First-principles data

N on O's site in amorphous In-Ga-Zn oxide (In:Ga:Zn = 3:1:2) by HSE (remark: a learned potential made the glass; not checked against measurements, and a related check on crystals missed; a single hole may be bound too weakly) -> standard deviation among sites of the thermodynamic charge transition level (+1/0) 0.50 eV, standard deviation among sites of the thermodynamic charge transition level (0/-1) 0.52 eV, standard deviation across defect sites of the +1/0 thermodynamic transition level measured from the valence band edge 0.49 eV, standard deviation across defect sites of the 0/-1 thermodynamic transition level measured from the valence band edge 0.56 eV
the reaction CHCHC* → CCHC* + H* on Rh(111) precovered with 4.0 C per nm², 1.01 nm² cell by rev-vdW-DF2 (remark: not checked against measurements; the layer rearranges into a higher form than its reference, and a lower one may exist) -> energy change of the surface reaction, each species adsorbed on its own 0.29 eV
gaseous GaClI⁻, singlet, anion of: chloroiodogallium by ωB97X-D3(BJ) -> vibrational zero-point energy 0.033 eV
InGaZnO₄ in a low-density amorphous state at 5.53 g/cm³, O atom (bonded to 1 In, 1 Ga and 1 Zn; 3.24 Å from the defect) at interstitial H (charge -1; as a hydroxyl; nearest metals Ga at 2.4 Å, Ga at 2.5 Å, Zn at 2.5 Å, Zn at 2.7 Å and In at 2.9 Å) by LAK on r2SCAN geometries (remark: such values missed their lab check; a learned potential made the glass; metals trap two of the electrons, and in HSE06 such forms are almost never as stable as charge +1; includes a lasting rearrangement of the glass) -> ¹⁷O quadrupolar coupling constant C_Q 4.59 MHz
perovskite CaHfO3, stress-free, space group Pnma by r2SCAN+rVV10 (remark: not checked against measurements) -> mean Ca–X distance (X = bonded atom) 2.443 Å, minimum Ca bond distance d_min 2.317 Å, effective CN of Ca atoms 6.4, maximum atomic displacement of Ca relative to its ideal position 0.30 Å, mean Hf–X distance (X = bonded atom) 2.079 Å, minimum Hf bond distance d_min 2.076 Å
amorphous Ga-Zn oxide (Ga:Zn = 1:1), O atom (bonded to 2 Ga and 1 Zn; 2.89 Å from the defect) at interstitial H (charge -1; as a hydroxyl; nearest metals Ga at 2.2 Å, Ga at 2.4 Å, Zn at 2.4 Å, Zn at 2.6 Å and Zn at 2.7 Å) by LAK on r2SCAN geometries (remark: such values missed their lab check; a learned potential made the glass; metals trap two of the electrons, and in HSE06 such forms are almost never as stable as charge +1; includes a lasting rearrangement of the glass) -> ¹⁷O quadrupolar coupling constant C_Q 5.93 MHz
amorphous SiO₂ with a methylated surface, used as a model of SiOCH, having 2.8 Si-CH₃ and 1.4 OH per square nanometer, reaction O-H* + SiH3(NSi2H6) → O-SiH3* + disilazane, 1.45 nm² cell by rev-vdW-DF2//r2SCAN+rVV10 (remark: not checked against measurements; one patch of a glass that a learned potential made; the slab may have a lower form) -> reaction energy to the adsorbed products, relative to the separated reactants -0.90 eV, reaction energy from the separated reactants to the separated products -0.55 eV, desorption energy of the gaseous by-product 0.36 eV
Cu (Fm3̄m), H atoms randomly occupying interstitial sites, 5.8 per 100 lattice sites by r2SCAN on PBEsol geometries -> approx. Cu share of PDOS(EF) 100 %, approx. H share of PDOS(EF) 0.0 %
bare W(110), reaction [C2H5O]* + HfCp2Me2 → Me* + [C2H5O]Hf(C5H5)2Me (HfCp2Me2 = bis(cyclopentadienyl)dimethylhafnium) at a full inhibitor layer of ethanol (bound by EtOH → C2H5O* + ½ H2; 6.7 per nm²), less one molecule per cell,, 1.48 nm² cell, gas at 10 Pa by transition-state theory on r2SCAN+rVV10 (remark: not checked against measurements; a higher saddle may lie on the way; an inhibitor lifts off the surface, over an unknown barrier; from a constrained structure, not a true saddle; includes a rearrangement of the surface; the reference layer relaxed to a lower form; the separated products may be too high; the top may be a constrained point on the way into the layer; with estimated vibrations) -> common logarithm of the net per-site reaction rate in s⁻¹ at 150 °C, competition from other reactions ignored -23.2, common logarithm of the net per-site reaction rate in s⁻¹ at 250 °C, competition from other reactions ignored -19.5, common logarithm of the net per-site reaction rate in s⁻¹ at 350 °C, competition from other reactions ignored -17.0
amorphous multicomponent oxide with In, Ga and Zn cations in a mole ratio of 1:1:2, Ga atom (neighbours O at 1.82, 1.85 and 1.89 Å; H at 1.56 Å; nearest metal Ga at 2.97 Å; 1.56 Å from the defect) at interstitial H (charge -1; as H on metal; nearest metals Ga at 1.6 Å, Zn at 2.1 Å, Ga at 2.6 Å, Zn at 2.7 Å and Ga at 3.1 Å) by LAK ΔSCF on r2SCAN geometries (remark: not checked against measurements; a learned potential made the glass; usually not the lowest form at this charge; without the cell's charged background, about 0.2 eV higher per unit of positive charge) -> Ga 2p chemical shift in binding energy, referenced to the average of all Ga sites in the defect-free film -0.25 eV
gas-phase reaction TeH(tBu) → Te + isobutane by CCSD(T)//PBE0-D3(BJ) (remark: not checked against measurements; spin-orbit coupling is treated only roughly) -> enthalpy of reaction at 298 K 76.5 kJ/mol
bare (1̄11) surface of the monoclinic polymorph of HfO₂, ordered monolayer of the thiol C12H10S (R-SH → RS* + H*, R = biphenyl-4-yl, H* on a surface anion), 4.58 molecules per nm², 2 per cell by rev-vdW-DF2 (remark: this kind of calculation missed its lab check; such changes were mostly too negative; protons moved, so the layer isn't quite the equation's product) -> vacuum level shift ΔE_vac on coating, excluding band bending -1.16 eV
aqueous [In(NO3)(H2O)5]²⁺, octahedral, singlet, ligand bound by 1 O; ligand, in any protonation state: nitrate by B3LYP-D4/C-PCM with no outer waters -> internuclear distance between the most positively charged H and the O bonded to it 0.974 Å, E_ZPE 367.3 kJ/mol, In coordination number 6
Mo (Im3̄m), substitutional Sc (Sc_Mo) by PBEsol + defect scattering theory -> Δρ0/c in the dilute limit 1.61 μΩ cm per at.%
perovskite-structured SrTiO₃, (110) film at +1% biaxial strain, space group Cc by r2SCAN+rVV10 (remark: not checked against measurements; its symmetry isn't settled) -> effective CN of Ti atoms 5.8, maximum atomic displacement of Ti relative to its ideal position 0.10 Å, maximum atomic displacement of O relative to its ideal position 0.12 Å
wurtzite Al0.75Sc0.25N with Hf on 6.25% of the cation sites and compensating vacancies on 2.08% of the cation sites, stress-free, one quasi-random Al32Sc12Hf3N48 cell by HSE (remark: not checked against measurements) -> lattice constant a 3.276 Å, unit-cell edge c 4.923 Å
octafluorocyclobutane adsorbed on hydroxylated monoclinic ZrO2(-111), with 4.5 bridging OH per nm², coverage 0.75 per nm², intact by HSE06-D3//r2SCAN+rVV10 (remark: not checked against measurements) -> E_slab+ads − E_slab − E_ads,free -0.49 eV
gaseous SnH(NH2)⁺, doublet, cation of: amidohydridotin by ωB97X-D3(BJ) -> vibrational zero-point energy 0.825 eV, lowest harmonic wavenumber ν̃_min 264 cm^-1, highest harmonic frequency ω_max 3676 cm^-1
β-Si3N4 (P63/m), Hf on Si's site next to P on Si's site, charge -1, C1 but nearly Cs symmetry, local vibrational mode: the only one, mostly of atoms other than the defect's P, in a phonon gap by HSE06 at r2SCAN's lattice (remark: its lab check passed, but had no case like this; the structure may be metastable in r2SCAN) -> mode frequency (harmonic) 792 cm^-1
gaseous Ge(SH)4, name: tetrakis(sulfanyl)germane by ωB97M-V//ωB97X-D3(BJ) -> sulfur 3p content of the orbital containing the added electron in the relaxed negative ion 55 %, germanium 4s content of the orbital containing the added electron in the relaxed negative ion 25 %, germanium 4p content of the orbital containing the added electron in the relaxed negative ion 16 %, rms radius of the anion orbital holding the extra electron after geometry relaxation 2.5 Å
beta-NbPd₃ (Pmmn), r2SCAN structure, axes c < a < b by GGA-PBEsol -> (ρ₀λ)_a, constant mean free path 9.79 ×10⁻¹⁶ Ω m², (ρ₀λ)_b, constant mean free path 59.1 ×10⁻¹⁶ Ω m², ρ₀λ product along c (constant mean free path approximation) 33.7 ×10⁻¹⁶ Ω m², resistivity scaling figure of merit ρλ (constant-λ approximation, from orientation-averaged σ) 20.2 ×10⁻¹⁶ Ω m²
isolated system of one neutral neon atom and one neutral gallium atom, lowest electronic state found, classical scattering by the repulsive part of the potential, by centre-of-mass energy by scalar-relativistic ωB97M-V (remark: not checked against measurements) -> MTCS at 100 eV 2.70 Å², MTCS at 300 eV 1.59 Å², MTCS at 1000 eV 0.745 Å², MTCS at 3000 eV 0.339 Å²
a-W₄N, without spin by r²SCAN (remark: a learned potential made the glass) -> mean N Bader charge -1.56 e, mean W Bader charge 0.39 e
O_i in a-In-Ga-Zn-O (In:Ga:Zn = 2:1:2), at a site where it rests at charge 0 as a peroxide ion, with O bonded to Zn at 1.95 Å, In at 2.14 Å, and O bonded to In at 2.17 Å, In at 2.34 Å by HSE (remark: a learned potential made the glass; not checked against measurements, and a related check on crystals missed; a single hole may be bound too weakly; one site in one model) -> effective electron–electron correlation energy U -0.94 eV